formula, method, remark, result
"gallium-doped GeO₂ with a dopant concentration of 10^15.5 cm⁻³, annealed at 950 °C after growth at 950 °C, an anion share of 1 and a hydrogen partial pressure of 10^0 bar", VASP (PBEsol), "hydrogen from H2 or its compound with the anion, whichever gives it the lower chemical potential", Fermi energy at 300 K 0.246 eV; solid solubility as log10(atoms/cm³) 20.59; solute supersaturation Δμ -1.89 eV
"lithium-doped ZnO with a dopant concentration of 10^16.5 cm⁻³, annealed at 950 °C after growth at 950 °C, an anion share of 0.85 and a hydrogen partial pressure of 10^0 bar", VASP (PBEsol with hybrid band edges), "hydrogen from H2 or its compound with the anion, whichever gives it the lower chemical potential", Fermi energy at 300 K 0.473 eV; acceptor ionization energy 0.400 eV; log10 of the compensating charge concentration in cm⁻³ 16.16; solid solubility as log10(atoms/cm³) 20.68; solute supersaturation Δμ -0.830 eV
"c-GaN with 10^15.8 cm⁻³ of Mg incorporated during growth (860 °C, anion share 1, 10^0 bar hydrogen) and a subsequent anneal at 860 °C", our DFT code (r²SCAN), "hydrogen from H2 or its compound with the anion, whichever gives it the lower chemical potential", Fermi energy at 300 K 0.250 eV; acceptor ionization energy 0.127 eV